ordered Hf<sub>3</sub>Sn<sub>0.5</sub>Ge<sub>0.5</sub>N in C2/m, superlattice, 2/2 stacking by PET-OMat-S (machine-learned potential) → formation energy -1.03 eV per atom
NaAgCd<sub>2</sub>In<sub>2</sub>S<sub>6</sub> in Pc, superlattice, 2/2 stacking by HSE06 → calculated band gap 1.79 eV
ZrSnO4 in P-421m, 2 + 2 superlattice by PBEsol → hole mass (harmonic mean over directions) 1.744 m_e
Ti<sub>4</sub>CN in I-4m2, superlattice, 1/1 stacking by r²SCAN → volume 13.0 Å³ per atom
AgInSe2 in R3m by PBEsol → formation energy -0.31 eV per atom [lab value: AgInSe2 (I-42d): formation enthalpy = -241.8 kJ/mol]
Y<sub>6</sub>AsPTe<sub>4</sub> in P2/m, superlattice, 1/1 stacking by PBEsol → calculated band gap 0.00 eV
Na<sub>2</sub>TiAlTe<sub>4</sub> in P-3m1, superlattice, 1/1 stacking by MACE-MPA-0 (machine-learned potential) → volume 27.3 Å³ per atom
HgCN<sub>2</sub> in R-3m by r2SCAN+D3(BJ) → mean electron effective mass 0.49 electron masses
Ir<sub>2</sub>Co<sub>3</sub>Ni<sub>3</sub> in Pmn2<sub>1</sub>, superlattice, 2/2 stacking by SevenNet-0 (machine-learned potential) → bulk modulus 189 GPa
Mg<sub>4</sub>RhNiAuAg in R-3m, superlattice, 2/2 stacking by r²SCAN → density of states within about 0.4 eV of the Fermi level 0.412 states/eV per atom
ordered CoVSe<sub>1.5</sub>S<sub>1.5</sub> in Pm, superlattice, 1/1 stacking by MACE-MPA-0 (machine-learned potential) → shear modulus (Hill average) 37.22 GPa, Young's modulus (Hill average) 93.51 GPa, highest zone-centre vibration of the computed cell 336.2 cm⁻¹, Poisson's ratio (Hill average) 0.256, longitudinal speed of sound in a polycrystal 4.572 km/s, transverse speed of sound in a polycrystal 2.617 km/s
alpha-LaC<sub>2</sub> by PBEsol → formation energy -0.14 eV per atom [lab value: formation enthalpy = -17 kcal/mol, or -0.246 eV/atom (298 K)]
CsKNbVN4 in Pmm2, 2 + 2 superlattice by r²SCAN → calculated band gap 1.21 eV
NbVC2 in Pmmn, 2 + 2 superlattice by r²SCAN → volume 10.2 Å³ per atom
Er<sub>2</sub>BiSe in R-3m by r²SCAN (remark: doubtful: the cells may be in different spin or electronic states, so their differences needn't come from the stated change) → formation energy -1.70 eV per atom
Ag2CuNiIn4 in P-6m2, 1 + 1 superlattice by SOGGA → density of states within about 0.4 eV of the Fermi level 0.408 states/eV per atom
BaAuGa in Pnma by r²SCAN → formation energy -0.64 eV per atom
RbBaP in F-43m by AFQMC → bulk modulus 21 GPa
Ge2AsP in Amm2, 3 + 3 superlattice by PBEsol → formation energy 0.01 eV per atom